Computed values

reaction Mo((CH3)3CN)2(N(CH3)2)2* → Mo((CH3)3CN)(N(CH3)2)2* + (CH3)3CN* on Mo(321) / RPBE//rev-vdW-DF2 (remark: this method puts whole depositions too far uphill) / surface reaction energy ΔE, each adsorbate in its own cell -2.13 eV